{"compound": "IrO(CH₂CHCH₂)* dissociation into IrO* and CH₂CHCH₂* on Ir(111)", "method": "optB88-vdW//rev-vdW-DF2", "remark": "this method puts whole depositions too far uphill", "Δ_rE for separately adsorbed species [eV]": -0.59}
{"compound": "the reaction CHCOH* → CCOH* + H* on Ru(10-15)", "method": "optB88-vdW//rev-vdW-DF2", "remark": "not checked against measurements", "Δ_rE for separately adsorbed species [eV]": -0.49}